## Ti5VRh6 (Immm), (001) surface, 6.0 Å film
r2SCAN+D3(BJ) results
E_surf: 2.75 J/m^2